First-principles data

At the PET-OMAD-S (machine-learned potential) level, the neutral lithium interstitial (Li_i) in Sb3AsTe3 (C2/m, monoclinic) (vs. pure elements, 42 atoms/cell) (remark: doubtful: it includes the strain energy of another functional's geometry) shows an energy of formation of -1.03 eV.
According to HSE06, a (100)-oriented MnLi2TeO6 surface (C2, monoclinic) (4.7-Å-thick slab) has an electron affinity (EA) of 4.13 eV.
According to r2SCAN+rVV10, SrGeOSe2 (P212121, orthorhombic) has a conduction-band effective mass of 0.35 m0.
At the r²SCAN level, CuInAl (Ima2) shows a mean density of states in a window of roughly ±0.4 eV centred on EF of 0.326 states/eV per atom.
According to r2SCAN+D3(BJ), CdPSe2S (C2/m, monoclinic) has a theoretical band-gap energy of 1.80 eV.
According to PBEsol, Zn2Ge2AsSb3 (C2, monoclinic) has a heat of formation of 0.00 eV per atom.
According to r2SCAN+D3(BJ), a 2D form of Bi2Sb4SeTe8 (Cm, monoclinic) (2 layers thick) (remark: doubtful) has an electron affinity (EA) of 4.25 eV.
According to r2SCAN+SOC, an iron-on-iridium substitution (Fe_Ir) in ullmannite-type IrSbSe (1 of 8 replaced) has a theoretical widest gap in the density of states around EF of 0.675 eV and a theoretical E_LUMO − E_HOMO of 0.675 eV.
At the PET-OMat-S (machine-learned potential) level, Gd4RbCs3Se8 (R-3m, rhombohedral) shows a V/N of 33.4 Å3/atom.
According to r²SCAN, a silver-on-rhodium substitution (Ag_Rh) in PtRhY (C2/m, monoclinic) (1 of 12 replaced) has a lattice constant a of 9.271 Å, a lattice parameter b of 5.378 Å, a unit cell dimension c of 5.343 Å, an average distance from the impurity site to the 6 nearest atoms of 2.709 Å and a volumetric strain based on volume per atom of 0.705 %.
At the HSE06 level, Sn2Cu4Sr (I4/mcm, tetragonal) shows a mean density of states in a window of roughly ±0.4 eV centred on EF of 0.236 states/eV per atom.
At the HSE06 level, Cu2NiRh (I-4m2, tetragonal) shows a magnetization M of 0.29 Bohr magnetons per atom.
At the SG4 level, the (11-20) surface of PtNi3Al6 (P3m1) (4.1 Å film) shows a WF of 4.60 eV.
According to N12, AgMg5Ba6 (Cmmm, orthorhombic) has a theoretical band-gap energy of 0.00 eV.
According to r²SCAN, the neutral indium vacancy (V_In) (next to 3 P and 1 Sb) in In4P2AsSb (P3m1, trigonal) (vs. pure elements, 32 atoms/cell) (remark: doubtful) has an energy of formation of 3.43 eV.
At the r²SCAN level, a neutral Ag-on-Ir antisite in La2IrAgZn (P-1) (30-atom cell) shows an avg. 1NN radial relaxation around the defect (+ outward, − inward) of 0.084 Å and a greatest distance moved by any host atom of 0.231 Å.
According to GAM, BiNi4Zr3AsSb2 (I222, orthorhombic) has a harmonic mean of the directional hole effective masses of 0.566 m0 and an energy relative to the composition-weighted average of Zr3Ni4Bi2Sb2 and Zr3Ni4As2Sb2 in their I-42m forms of 13.20 meV/atom.
According to PBEsol, a (100)-oriented Zn2CdMgO4 surface (I-4m2, tetragonal) (11.1-Å-thick slab) has a theoretical Eg (direct) of 0.972 eV.
At the PBEsol level, an antimony-on-nickel substitution (Sb_Ni) (site 1 of 2) in Ni4SrO8 (R-3m, rhombohedral) (1 of 8 replaced) shows a lattice constant a of 5.768 Å, a unit cell dimension c of 17.51 Å, an average distance from the impurity site to the 6 nearest atoms of 1.990 Å and a volumetric strain based on volume per atom of 3.806 %.
At the BEEF-vdW level, a (010)-oriented Mo8W3Nb surface (Cmmm, orthorhombic) (4.7-Å-thick slab) (remark: doubtful: it includes the strain energy of another functional's geometry) shows a surface energy per unit area of 3.69 J/m².
At the r2SCAN+rVV10 level, an aluminum-on-nickel substitution (Al_Ni) in NiTiP (Pnma, orthorhombic) (1 of 8 replaced) shows a mean density of states in a window of roughly ±0.4 eV centred on EF of 0.573 states/eV per atom.
At the r2SCAN+SOC level, a (10-10)-oriented PtHf6Se2 surface (P-62m, hexagonal) (12.8-Å-thick slab) shows a mean density of states in a window of roughly ±0.2 eV centred on EF of 0.705 states/eV per atom.
At the PBEsol level, the neutral sulfur self-interstitial (S_i) in In2STe2 (Fdd2, orthorhombic) (vs. pure elements, 30 atoms/cell) shows an energy of formation of 0.09 eV.
At the r²SCAN level, SrMg5Se2S4 (C2) shows a heat of formation of -1.68 eV per atom.
At the r2SCAN+D3(BJ)-ATM level, a (11-20)-oriented Ca3SeC3 surface (P-6m2, hexagonal) (4.0-Å-thick slab) shows an E_vac − E_VBM of 3.11 eV.
According to r²SCAN, Al3Ni2U (Cmmm, orthorhombic) has a mean density of states in a window of roughly ±0.4 eV centred on EF of 0.645 states/eV per atom and a largest single-site spin moment (m_max) of 2.183 Bohr magnetons.
At the HISS+SOC level, La2ZnPtO6 (R-3) shows a theoretical Eg (direct) of 4.488 eV.
According to MACE-MPA-0 (machine-learned potential), Hg4CdSe2Te3 (R3m, rhombohedral) has a heat of formation of -0.25 eV per atom.
According to r²SCAN, Pb5Mg2Se7 (P-1, triclinic) has a theoretical widest gap in the density of states around EF of 0.893 eV and a theoretical E_LUMO − E_HOMO of 0.893 eV.
At the HSE06 level, a neutral scandium-on-copper antisite defect (Sc_Cu) in Cu2NiSc3 (Cmmm, orthorhombic) (cell size N_atoms = 24) shows a mean density of states in a window of roughly ±0.4 eV centred on EF of 0.553 states/eV per atom.
According to optB88-vdW, the (110) surface of ZrV4Ru5 (P4/mmm) (8.4 Å film) has a mean density of states in a window of roughly ±0.2 eV centred on EF of 0.996 states/eV per atom.
According to r²SCAN, a (110)-oriented CuNi2Ru2 surface (I4/mmm, tetragonal) (7.4-Å-thick slab) has an average nearest-neighbor distance of 2.444 Å, a slab thickness d between the centres of the outermost atoms of 5.436 Å and a shortest interatomic distance of 2.409 Å.